First-principles data

Formula, Case, Theory, ⟨d(N–Zn)⟩ over 3 Zn neighbors of the defect N [angstrom], Total spin moment m_spin [μ_B]
B4 zinc(II) oxide, "nitrogen-for-oxygen substitution complexed with a tin-for-zinc substitution, q = +1, point group Cs", DFT (r2SCAN), 1.964, 0